Computed values

Q: What does r2SCAN+U give for the (101) surface of BaMn(PO4)2 in C2/m?
A: The surface energy is 0.8 J/m2.

Task: estimate the r2SCAN meta-GGA result for Ba<sub>4</sub>ScHfTa<sub>2</sub>O<sub>12</sub> in R-3m, rhombohedral.
Answer: net moment 0.0 μB/atom

Task: estimate the r2SCAN meta-GGA result for Be2In2O5 in P-1.
Answer: energy of formation -2.2 eV/atom

Task: estimate the r2SCAN meta-GGA result for the (2-31) SrLa<sub>8</sub>Zr<sub>7</sub>N<sub>16</sub> surface in P-1, triclinic.
Answer: surface energy 0.9 J/m2

Q: What does r2SCAN meta-GGA give for Tl<sub>2</sub>CdGeS<sub>4</sub> in I-42m, tetragonal?
A: The computed least direct gap is 1.30 eV.

Task: estimate the HSE06 hybrid DFT result for YSn2O3Cl in P4/nmm.
Answer: computed band gap 2.4 eV

Q: What does the study of a defect in HSE06 (on r2SCAN's structures) give for substitutional fluorine on the oxygen site in NaAlO<sub>2</sub> in I-42d, tetragonal?
A: The defect's acceptor level by HSE06, above the valence-band top is 5.82 eV.

Task: estimate the r2SCAN+rVV10 result for FeZr<sub>3</sub>Ru<sub>2</sub>Te<sub>3</sub> in Imm2, orthorhombic.
Answer: net moment 0.0 μB/atom

Task: estimate the r2SCAN meta-GGA result for Co<sub>4</sub>Ge in I4/m, tetragonal.
Answer: net moment 1.3 μB/atom

Task: estimate the r2SCAN+D4 result for Bi<sub>2</sub>Pt<sub>3</sub>Te<sub>4</sub> in P-3m1, trigonal.
Answer: shear modulus 26 GPa and Young's modulus 66 GPa

Q: What does HSE06 hybrid DFT give for Ca<sub>2</sub>TiO<sub>4</sub> in P2<sub>1</sub>/c, monoclinic?
A: The computed least direct gap is 6.01 eV.

Task: estimate the r2SCAN+rVV10 result for KSr<sub>2</sub>YPtZn<sub>3</sub> in P-3m1, trigonal.
Answer: volume 33 Å³/atom